Sr₂Zn₃InAl₄ (P4̄m2, no. 115) | r2SCAN | CIELAB lightness: 80 | CIELAB a*: 3 | CIELAB b*: -1 | C* value in CIELAB color space: 3